Simulation summary

crystal, symmetry, system, functional, remark, result
gas-phase reaction e + SbS2 → SbS + S⁺ + 2e, -, -, r2SCAN-D4//ωB97X-D3(BJ), not checked against measurements, thermochemical onset at 0 K 13.08 eV
clean Cu(111) surface, -, "reaction Hf(OtBu)4 → Hf(OtBu)3* + OtBu* (Hf(OtBu)4 = tetrakis(tert-butoxo)hafnium) at a full inhibitor layer of butylphosphonic acid (bound by BuPO3H2 → PC4H10O3* + ½ H2; 5.4 per nm²), less one molecule per cell,, 1.48 nm² cell, gas at 10 Pa", transition-state theory on rev-vdW-DF2//r2SCAN+rVV10, "not checked against measurements; a surface atom is drawn up, over an unknown barrier; from a constrained structure, not a true saddle; the inhibitors move aside, over an unknown barrier; the reference layer relaxed to a lower form; with estimated vibrations", log10(k/s⁻¹) from the adsorbed state at 250 °C -21.5
β-Ga2O3, C2/m, "interstitial Mn, with the pure elements as reservoirs", hybrid DFT (HSE06), a lower state may be missing; a hybrid suits this metal reservoir poorly; not checked against measurements, formation energy with the Fermi level at midgap -0.69 eV; favoured charge state with the Fermi energy at the middle of the band gap 2 e; formation energy at the VBM for charge state +4 -7.85 eV; formation energy at the VBM for charge state +2 -4.91 eV; formation energy at the VBM for charge state +1 -0.86 eV
alpha-alumina, -, "magnesium substituting for aluminum, charge 0, spin 1/2, about C1 symmetry, nucleus: Mg with 6 O at 1.90 to 2.34 Å, part of the defect, 2.34 Å from the atom with the most spin", PBEsol on HSE06 geometries, the isotropic part lacks core polarization, isotropic part of the ²⁵Mg hyperfine tensor 1.27 MHz; magnesium-25 anisotropic HFCC b defined by A∥ = a_iso + 2b -0.27 MHz
the reaction CH2NC* → CHNC* + H* on Rh(111), -, -, harmonic transition-state theory on optB88-vdW//rev-vdW-DF2, the same calculation in rev-vdW-DF2 missed its lab check on barriers, "200 °C forward rate constant, log10(k/s⁻¹) 4.3; 300 °C forward rate constant, log10(k/s⁻¹) 5.6; 400 °C forward rate constant, log10(k/s⁻¹) 6.6; log10 kb (s⁻¹ per site, unit coverages) at 300 °C 8.1"
TiSi (titanium monosilicide), #62, "(111) facet, outer planes as cut: Si/Si/Ti/Si at depths of 0.0/0.3/1.0/1.1 Å, axes: 6.5 × 3.6 × 5.0 Å", optB88-vdW//rev-vdW-DF2, not checked against measurements, specific surface energy (at mid-range chemical potentials) 1.86 J/m^2
polar orthorhombic (Pca21) Hf0.5Zr0.5O2 with Ti on 6.25% of the cation sites, -, "(111) film at 0% biaxial strain, one quasi-random Hf15Zr15Ti2O64 cell, single domain, axis 1 the long one and 3 along the polarization as counted from fluorite", DFT-LDA, not checked against measurements, stiffness tensor element c11 399 GPa; stiffness tensor element c22 401 GPa; stiffness tensor element c33 383 GPa; stiffness tensor element c23 132 GPa; stiffness tensor element c13 122 GPa; stiffness tensor element c12 160 GPa
surface decomposition of Ta(CH3)Cl2* to Ta(CH3)Cl* + Cl* on the Si termination of TaSi2(10-12), -, -, harmonic transition-state theory on optB88-vdW//rev-vdW-DF2, the same calculation in rev-vdW-DF2 missed its lab check on barriers; the surface itself rearranges, "200 °C forward rate constant, log10(k/s⁻¹) 7.9; 300 °C forward rate constant, log10(k/s⁻¹) 8.8; 400 °C forward rate constant, log10(k/s⁻¹) 9.4"
amorphous In-Ga-Zn-O (In:Ga:Zn = 1:3:2), -, "In atom (bonded to 5 O; to 6 O without the defect; 2.50 Å from the defect) at an O vacancy (charge +2; the missing O was bonded to 2 In and 1 Zn; nearest metals In at 2.2 Å, In at 2.5 Å, Zn at 2.7 Å, Ga at 3.4 Å and Ga at 3.5 Å)", HSE06 on r2SCAN geometries, "such values missed their lab check, which had only other elements; a learned potential made the glass; includes a lasting rearrangement of the glass", ¹¹⁵In NMR quadrupolar coupling parameter C_Q -160 MHz
zincblende Ge0.5Si0.5, -, "interstitial silver atom, with the pure elements as reservoirs", rev-vdW-DF2 with HSE06 band edges, a lower state may be missing; not checked against measurements, formation energy with the Fermi level at midgap 2.42 eV; favoured charge state with the Fermi energy at the middle of the band gap 1 e
the gas-phase ion-pair formation e⁻ + InMe(O2CH) → In(O2CH)⁺ + CH3⁻ + e⁻, -, -, B2GP-PLYP-D3(BJ)//ωB97X-D3(BJ), not checked against measurements, thermochemical onset at 0 K 9.81 eV
"polar orthorhombic (Pca21) ZrO2 with Gd on 12.5% of the cation sites, Si on 6.25% of the cation sites and compensating vacancies on 3.12% of the O sites", -, "stress-free, one quasi-random Zr26Gd4Si2O62 cell", hybrid DFT (HSE06), not checked against measurements; the polar phase is strongly distorted, cell length a 5.267 Å; b 5.104 Å; cell length c 5.131 Å
cubic strontium titanate, #221, tungsten substituting for titanium, DD-RSH-CAM, a further charge may be stable, highest thermodynamically stable charge state 2 e; minimum stable charge state 0.00 e
gas-phase abstraction Ir(EtCp)(chd) + CH3 → Ir(cyclo[C(CH2CH2)CHCHCHCH])(chd) + CH4, -, "chd: 1,3-cyclohexadiene", PW6B95-D3(BJ)//ωB97X-D3(BJ), the same calculation in ωB97M-V missed its lab check on transition metals' reaction enthalpies, enthalpy of reaction at 298 K -19.1 kJ/mol
a-Ga-Zn-O (cation ratio Ga:Zn = 1:1), -, "O atom (bonded to 1 Ga and 3 Zn; 2.66 Å from the defect) at interstitial H (charge -1; as H on metal; nearest metals Zn at 1.6 Å, Ga at 2.6 Å, Zn at 2.6 Å, Zn at 3.0 Å and Ga at 3.1 Å)", HSE06 on r2SCAN geometries, such values missed their lab check; a learned potential made the glass; usually not the lowest form at this charge, C_Q (e²qQ/h) of ¹⁷O 1.99 MHz
gaseous SiF3(hfac), -, name: trifluoro(hexafluoroacetylacetonato)silane, ωB97M-V//ωB97X-D3(BJ), -, C 2p character of the orbital vacated on vertical ionization 61 %; O 2p character of the orbital vacated on vertical ionization 31 %; RMS radius of the vertically ionized orbital 1.6 Å